Computed values

Formula; Space group; Method; Remark; ΔH_f [eV/atom]
In2GaSb3; Cc, no. 9; revPBE; doubtful: it includes the strain energy of another functional's geometry; -0.14
TaNbS5; Pm, no. 6; GGA-PBE; -; -0.61
SnNbS4; P3m1, no. 156; r2SCAN+D3(BJ); -; -0.87
Zr2TiMoSi8; P2, no. 3; GGA-PBEsol; doubtful: it includes the strain energy of another functional's geometry; -0.62
In2Ga2AlN5; R3m; PET-OMat-S (machine-learned potential); -; -0.39
TaNb2P3; P2/m, no. 10; GGA-PBEsol; -; -0.64
Hf2ZrS6; P-3m1, no. 164; r2SCAN+D3(BJ); -; -1.89
SrMg2Bi2; P-3m1, no. 164; PET-OMat-S (machine-learned potential); -; -0.56
MoSiC2; P3m1, no. 156; GGA-PBEsol; -; 0.28
LaScO3; C2/m, no. 12; MACE-MPA-0 (machine-learned potential); -; -3.53
PaOBr3; C2/m, no. 12; rVV10; -; -2.38
Ni15Al4Ge; P4/mmm, no. 123; GGA-PBE; -; -0.40
SnZn3O4; C2/m, no. 12; GGA-PBEsol; doubtful: it includes the strain energy of another functional's geometry; -1.25
NbZrTaSe6; P3m1, no. 156; GGA-PBE; -; -0.59
Ba2SnTiO6; Pmm2, no. 25; r²SCAN; doubtful: it includes the strain energy of another functional's geometry; -2.94
CoNi2B3; Amm2, no. 38; BLYP; -; -0.19
NaAgH2O2; Pm, no. 6; GGA-PBE; -; -0.85
NiCuIn; P3m1, no. 156; GGA-PBEsol; -; 0.10
Fe2Pb; P6_3/mmc, no. 194; GGA-PBEsol; -; 0.53
La3Co2; R-3, no. 148; r²SCAN; -; 0.06
ordered Ga0.375Al0.625N; Pm, no. 6; SevenNet-0 (machine-learned potential); -; -1.11
ordered WS0.5Se1.5; P-3m1, no. 164; PET-OMAD-S (machine-learned potential); doubtful: it includes the strain energy of another functional's geometry; -0.66
Ag2Cu3; R-3m, no. 166; SevenNet-l3i5 (machine-learned potential); -; 0.09
Hf3B2; P63/mmc; GGA-PBE; -; -0.30